{"compound": "reaction N2H4* → 2 NH2* on Ru(10-15) precovered with 1.8 PhEt per nm²", "system": "1.69 nm² cell, PhEt: ethylbenzene", "method": "RPBE//rev-vdW-DF2", "remark": "the clean surface's cell may differ in width", "energy of the transition state less that on the clean surface, both relative to the gas [eV]": 0.84}